r²SCAN gives Ni5IrZn6 [Cmmm] a plasma energy of 4.81 eV, a Fermi-surface rms average of v_F of 5.08 ×10⁵ m/s, a ρλ of 12.3 ×10⁻¹⁶ Ω m², a minimum plasma energy ħω_p of 4.73 eV, a maximum plasma frequency of 4.95 eV and a figure of merit ρλ along the optimal transport axis of 11.6 ×10⁻¹⁶ Ω m². r²SCAN gives Sc5Ir6In [Immm] a plasma energy of 2.09 eV, a Fermi-surface rms average of v_F of 5.07 ×10⁵ m/s, a ρλ of 62.1 ×10⁻¹⁶ Ω m², a minimum plasma energy ħω_p of 1.92 eV, a maximum plasma frequency of 2.19 eV and a figure of merit ρλ along the optimal transport axis of 60.0 ×10⁻¹⁶ Ω m².